Computed values

[LAK on r²SCAN geometries] Ta-doped SnO2 (P42/mnm, 6.25% of Sn sites substituted, 1.7×10²¹ cm⁻³), periodic array of neutral dopants, at the undoped r2SCAN lattice, no spin-orbit coupling (remark: not checked against measurements; dopant states pin the Fermi level, so the carrier count is an estimate): mean energy of the lowest Ta d level in the conduction band (above the valence band edge) = 3.75 eV, bottom of the lowest Ta d level in the conduction band (above the valence band edge) = 3.49 eV, top of the lowest Ta d level in the conduction band (above the valence band edge) = 3.82 eV, filling of the lowest Ta d level in the conduction band = 9 %, share on Ta of the lowest Ta d level in the conduction band = 60 %